Simulation summary

| Formula | Symmetry | Functional | Result |
|---|---|---|---|
| La-Ir compound LaIr5 | P6/mmm | r2SCAN | interband imaginary permittivity ε″ at 3 eV 15; interband imaginary permittivity ε″ at 5 eV 8.7 |
| ScNi2RuB (scandium nickel ruthenium boride) | P4/mmm | r2SCAN | interband imaginary permittivity ε″ at 3 eV 17; interband imaginary permittivity ε″ at 5 eV 7.6 |
| Au4BiGe3Sr2 | P-4m2 | r2SCAN | interband imaginary permittivity ε″ at 0.5 eV 84; interband imaginary permittivity ε″ at 0.75 eV 44; interband imaginary permittivity ε″ at 1 eV 21; interband imaginary permittivity ε″ at 1.25 eV 20; interband imaginary permittivity ε″ at 1.5 eV 15; interband imaginary permittivity ε″ at 2 eV 11 |
| Y4Mg2C (yttrium magnesium carbide) | Cmmm | r2SCAN | interband imaginary permittivity ε″ at 0.5 eV 40; interband imaginary permittivity ε″ at 0.75 eV 32; interband imaginary permittivity ε″ at 1 eV 31; interband imaginary permittivity ε″ at 1.25 eV 25; interband imaginary permittivity ε″ at 1.5 eV 19; interband imaginary permittivity ε″ at 2 eV 15 |
| Ca2NiIrSn4 | Amm2 | r2SCAN | interband imaginary permittivity ε″ at 0.5 eV 45; interband imaginary permittivity ε″ at 0.75 eV 29; interband imaginary permittivity ε″ at 1 eV 22; interband imaginary permittivity ε″ at 1.25 eV 24; interband imaginary permittivity ε″ at 1.5 eV 19; interband imaginary permittivity ε″ at 2 eV 15 |
| MgBi2 | C2/m | r²SCAN+rVV10 | interband imaginary permittivity ε″ at 0.5 eV 59; interband imaginary permittivity ε″ at 0.75 eV 51; interband imaginary permittivity ε″ at 1 eV 38; interband imaginary permittivity ε″ at 1.25 eV 28; interband imaginary permittivity ε″ at 1.5 eV 25; interband imaginary permittivity ε″ at 2 eV 19 |
| MoInSn | Fddd | r2SCAN | interband imaginary permittivity ε″ at 3 eV 17; interband imaginary permittivity ε″ at 5 eV 16 |
| Y-Sc-Au-Zn compound YScAu4Zn2 | R-3m | r2SCAN | interband imaginary permittivity ε″ at 3 eV 8.0; interband imaginary permittivity ε″ at 5 eV 7.5 |
| Y2Ni2Sn3 | Cmcm | r2SCAN | interband imaginary permittivity ε″ at 0.5 eV 35; interband imaginary permittivity ε″ at 0.75 eV 30; interband imaginary permittivity ε″ at 1 eV 27; interband imaginary permittivity ε″ at 1.25 eV 24; interband imaginary permittivity ε″ at 1.5 eV 25; interband imaginary permittivity ε″ at 2 eV 18 |
| Ti5Os4Be | P4/mmm | r2SCAN | interband imaginary permittivity ε″ at 3 eV 32; interband imaginary permittivity ε″ at 5 eV 14 |
| Mg-Pd-Zn compound MgPd8Zn2 | C2/m | r2SCAN | interband imaginary permittivity ε″ at 3 eV 11; interband imaginary permittivity ε″ at 5 eV 5.5 |
| TaNb4Cu4Si4 (tantalum niobium copper silicide) | I4/m | r2SCAN | interband imaginary permittivity ε″ at 0.5 eV 53; interband imaginary permittivity ε″ at 0.75 eV 44; interband imaginary permittivity ε″ at 1 eV 35; interband imaginary permittivity ε″ at 1.25 eV 34; interband imaginary permittivity ε″ at 1.5 eV 29; interband imaginary permittivity ε″ at 2 eV 20 |
| TiMn2B2 (titanium manganese boride) | I4/mmm | r2SCAN | interband imaginary permittivity ε″ at 3 eV 20; interband imaginary permittivity ε″ at 5 eV 9.3 |
| Ir-Pd compound IrPd3 | I4/mmm | r2SCAN | interband imaginary permittivity ε″ at 3 eV 12; interband imaginary permittivity ε″ at 5 eV 4.2 |
| Hf7B4C4 | Immm | r2SCAN | interband imaginary permittivity ε″ at 3 eV 18; interband imaginary permittivity ε″ at 5 eV 8.0 |
| LaRuAl4Si2 (lanthanum ruthenium aluminum silicide) | P4/mmm | r2SCAN | interband imaginary permittivity ε″ at 0.5 eV 49; interband imaginary permittivity ε″ at 0.75 eV 37; interband imaginary permittivity ε″ at 1 eV 41; interband imaginary permittivity ε″ at 1.25 eV 35; interband imaginary permittivity ε″ at 1.5 eV 28; interband imaginary permittivity ε″ at 2 eV 23 |
| Y-Ru-Al compound Y3RuAl3 | C2/m | r2SCAN | interband imaginary permittivity ε″ at 0.5 eV 70; interband imaginary permittivity ε″ at 0.75 eV 49; interband imaginary permittivity ε″ at 1 eV 36; interband imaginary permittivity ε″ at 1.25 eV 28; interband imaginary permittivity ε″ at 1.5 eV 20; interband imaginary permittivity ε″ at 2 eV 15 |
| Mn2ZrNbO8 (manganese zirconium niobium oxide) | Cmmm | r²SCAN+U | interband imaginary permittivity ε″ at 3 eV 4.5; interband imaginary permittivity ε″ at 5 eV 7.2 |
| Zr5IrZn4 | P4/mmm | r2SCAN | interband imaginary permittivity ε″ at 3 eV 12; interband imaginary permittivity ε″ at 5 eV 8.2 |
| Au2CNTi4 | P-3m1 | r2SCAN | interband imaginary permittivity ε″ at 0.5 eV 65; interband imaginary permittivity ε″ at 0.75 eV 65; interband imaginary permittivity ε″ at 1 eV 57; interband imaginary permittivity ε″ at 1.25 eV 34; interband imaginary permittivity ε″ at 1.5 eV 25; interband imaginary permittivity ε″ at 2 eV 17 |
| V-Mn compound V3Mn2 | P4/mmm | r2SCAN | interband imaginary permittivity ε″ at 0.5 eV 66; interband imaginary permittivity ε″ at 0.75 eV 57; interband imaginary permittivity ε″ at 1 eV 35; interband imaginary permittivity ε″ at 1.25 eV 25; interband imaginary permittivity ε″ at 1.5 eV 23; interband imaginary permittivity ε″ at 2 eV 20 |
| Ti-Ta-Ru compound Ti2Ta3Ru | P63/mmc | r2SCAN | interband imaginary permittivity ε″ at 3 eV 17; interband imaginary permittivity ε″ at 5 eV 12 |
| Ta2V3C4 (tantalum vanadium carbide) | C2/m | r2SCAN | interband imaginary permittivity ε″ at 0.5 eV 63; interband imaginary permittivity ε″ at 0.75 eV 57; interband imaginary permittivity ε″ at 1 eV 39; interband imaginary permittivity ε″ at 1.25 eV 32; interband imaginary permittivity ε″ at 1.5 eV 25; interband imaginary permittivity ε″ at 2 eV 19 |
| Sr-Au-Al compound Sr2Au2Al3 | C2/m | r2SCAN | interband imaginary permittivity ε″ at 3 eV 9.8; interband imaginary permittivity ε″ at 5 eV 4.3 |